We ran r2SCAN on LaCoIr2Al4 (R-3m, rhombohedral) and found that its computed band gap is 0.00 eV. When HfZrAu (P4/mmm, tetragonal) is calculated with r2SCAN, the colour CIELAB (L*) is 78, the colour CIELAB (a*) is 2, the colour CIELAB (b*) is -1 and the colour CIELAB (C*) is 3.